Calculated properties

Within r²SCAN, with independent particles, Zr2ZnN (Cmcm) (gap: HSE06) is found to have a thickness for an optical density of 3 at 193 nm of 50 nm, a film's refractive index n at 193 nm of 2.01 and a film's extinction coefficient k at 193 nm of 2.10.
TiNb2C3 (C2/m) (gap: HSE06) was studied in r²SCAN+rVV10, with independent particles, where its thickness for an optical density of 3 at 193 nm equals 42 nm, its film's refractive index n at 193 nm equals 2.10 and its film's extinction coefficient k at 193 nm equals 2.48.
V6MnSi (Pm-3) (gap: HSE06) was studied in r²SCAN, with independent particles, where its thickness for an optical density of 3 at 193 nm equals 45 nm, its film's refractive index n at 193 nm equals 1.24 and its film's extinction coefficient k at 193 nm equals 2.43.